First-principles data

MoNi (Pmma) by DFT-PBEsol → energy of formation -0.04 eV per atom
Ga3P4H3 (Cmc21) by HSEsol → energy of formation -0.26 eV per atom
Ag₃PTe₄ (Pmn2₁) by r2SCAN+rVV10 → energy of formation 0.04 eV per atom
YSb₃Se₆ (Pm) by DFT-r2SCAN → energy of formation -0.74 eV per atom
Cs₃AuSi₄ (Pmmn) by DFT-r2SCAN → energy of formation -0.24 eV per atom
Hf3ZrC2 (R-3m) by DFT-r2SCAN → energy of formation -0.74 eV per atom
Tl5Fe8Te10 (I4/m) by DFT-r2SCAN → energy of formation -0.20 eV per atom
Tl₂PdAs₄Se₈ (P1̄) by r2SCAN+rVV10 → energy of formation -0.17 eV per atom
Pd₃CuH₄ (Pbam) by DFT-r2SCAN → energy of formation -0.02 eV per atom
Mn₂Ru₄N (P3̄m1) by DFT-r2SCAN → energy of formation -0.18 eV per atom
Mg₃Zn₃Mn₂Mo₇ON₁₄ (P3m1) by DFT-r2SCAN → energy of formation -0.82 eV per atom
Cs₃Hf₃Ge₃SbO₁₆ (R3m) by r2SCANh → energy of formation -2.56 eV per atom
ScHf3Zr2CuTe2 (P3121) by r2SCAN+rVV10 → energy of formation -0.59 eV per atom
Li5Zn2Ni3In5O15 (Cm) by DFT-r2SCAN → energy of formation -1.70 eV per atom
MgNi₃O₆ (C2/m) by DFT-r2SCAN → energy of formation -1.39 eV per atom
Hf₄CdGaC₂ (P6̄m2) by DFT-PBEsol → energy of formation -0.70 eV per atom
Mo₂Co (I4/mcm) by DFT-PBEsol → energy of formation 0.00 eV per atom
Cs₆Cu₂Si₂Te₇Se (Pm) by DFT-r2SCAN → energy of formation -0.84 eV per atom
HgPt₂O₆ (Pnnm) by DFT-PBEsol → energy of formation -0.32 eV per atom
HfW₂O₈ (P3̄m1) by optB86b-vdW → energy of formation -2.60 eV per atom
NaLiBeF4 (Pnma) by DFT-r2SCAN → energy of formation -3.29 eV per atom
TiV₂O₆ (P2₁) by r2SCAN+U → energy of formation -2.73 eV per atom
LuCu₆In₄GaO₁₂ (P3̄1m) by DFT-r2SCAN → energy of formation -1.54 eV per atom
FeNi₃B₂ (Fmm2) by revTPSS → energy of formation -0.30 eV per atom